As measured, SiC (hexagonal or cubic) has a density of 3.217 g/cm³. As measured, SiC (phase not stated) has a cohesive energy of 6.34 eV per atom (bulk 3D crystal). r2SCAN meta-GGA predicts that 8H-silicon carbide has a calculated density of 3.22 g/cm^3, a decomposition energy ΔEd (compound minus competing phases) of -300 meV/atom and an energy of cohesion of 6.44 eV atom⁻¹.
r2SCAN meta-GGA gives HfMnP in Pnma a calculated density of 10.23 g/cm^3, a decomposition energy ΔEd (compound minus competing phases) of -86 meV/atom, an energy of cohesion of 5.37 eV atom⁻¹ and a density of states at the Fermi level of 0.21 per eV per atom.
r2SCAN meta-GGA predicts that orthorhombic NiRh6Ga5 in Immm has a calculated density of 10.64 g/cm^3, a decomposition energy ΔEd (compound minus competing phases) of -9 meV/atom, an energy of cohesion of 4.94 eV atom⁻¹ and a density of states at the Fermi level of 0.26 per eV per atom.
r2SCAN+rVV10 predicts that monoclinic Ag2CdSiTeSe3 in Cm has a calculated density of 5.64 g/cm^3, a decomposition energy ΔEd (compound minus competing phases) of 62 meV/atom and an energy of cohesion of 3.23 eV atom⁻¹.
r2SCAN meta-GGA gives trigonal yttrium oxyselenide in P-3m1 a calculated density of 5.54 g/cm^3, a decomposition energy ΔEd (compound minus competing phases) of -87 meV/atom and an energy of cohesion of 6.71 eV atom⁻¹.
Experiment gives Ti2InN (P63/mmc) a density of 6.54 g/cm³ (hexagonal, X-ray density). r2SCAN meta-GGA predicts that Ti2InN MAX phase has a calculated density of 6.52 g/cm^3, a decomposition energy ΔEd (compound minus competing phases) of -52 meV/atom, an energy of cohesion of 5.34 eV atom⁻¹ and a density of states at the Fermi level of 0.55 per eV per atom.
Experiment gives B2O3 (P3121) a density of 2.56 g/cm³ (B2O3-I (hexagonal)) and a cohesive energy of 6.4718 eV per atom (hexagonal, 0 K). r2SCAN meta-GGA gives alpha-B2O3 in P3121 a calculated density of 2.53 g/cm^3, a decomposition energy ΔEd (compound minus competing phases) of -1284 meV/atom and an energy of cohesion of 6.72 eV atom⁻¹.
r2SCAN+rVV10 gives monoclinic C4H2O2SCl2 in C2/c a calculated density of 1.91 g/cm^3, a decomposition energy ΔEd (compound minus competing phases) of 408 meV/atom and an energy of cohesion of 4.45 eV atom⁻¹.
Experiment gives P4O3S6 (P21/m) a density of 2.13 g/cm³ (monoclinic). r2SCAN+D4 gives monoclinic P4O3S6 in P2_1/m a calculated density of 2.19 g/cm^3 and a decomposition energy ΔEd (compound minus competing phases) of 11 meV/atom.
r2SCAN meta-GGA predicts that orthorhombic LiPrSb in Pnma has a calculated density of 5.96 g/cm^3, a decomposition energy ΔEd (compound minus competing phases) of 9 meV/atom and a density of states at the Fermi level of 0.14 per eV per atom.
r2SCAN meta-GGA gives cubic FePd10B3 in Fm-3m a calculated density of 10.29 g/cm^3, a decomposition energy ΔEd (compound minus competing phases) of 89 meV/atom, an energy of cohesion of 4.75 eV atom⁻¹ and a density of states at the Fermi level of 0.32 per eV per atom.
Experimentally, LiBr (Fm-3m) has a cohesive energy of 148.7 kcal/mol, or 3.224 eV per atom. Experimentally, LiBr (NaCl structure, Fm-3m) has a density of 3.464 g/cm³. r2SCAN meta-GGA gives wurtzite LiBr in P63mc a calculated density of 2.88 g/cm^3, a decomposition energy ΔEd (compound minus competing phases) of -922 meV/atom and an energy of cohesion of 3.20 eV atom⁻¹.
When RuSi (P213) is measured, the density is 8.25 g/cm³ (FeSi type). r2SCAN meta-GGA gives FeSi-type ruthenium monosilicide in P2_13 a calculated density of 8.24 g/cm^3, a decomposition energy ΔEd (compound minus competing phases) of -77 meV/atom and an energy of cohesion of 6.14 eV atom⁻¹.
r2SCAN+rVV10 gives orthorhombic Th2Cu2Sn in Cmmm a calculated density of 10.42 g/cm^3, a decomposition energy ΔEd (compound minus competing phases) of 1 meV/atom, an energy of cohesion of 5.28 eV atom⁻¹ and a density of states at the Fermi level of 0.77 per eV per atom.
r2SCAN meta-GGA gives orthorhombic CaNi2P4 in Fddd a calculated density of 4.14 g/cm^3, a decomposition energy ΔEd (compound minus competing phases) of 29 meV/atom, an energy of cohesion of 4.26 eV atom⁻¹ and a density of states at the Fermi level of 0.34 per eV per atom.
r2SCAN meta-GGA gives orthorhombic U3Co2Si7 in Cmmm (spin-restricted) a calculated density of 9.01 g/cm^3, an energy of cohesion of 5.26 eV atom⁻¹ and a density of states at the Fermi level of 1.016 per eV per atom.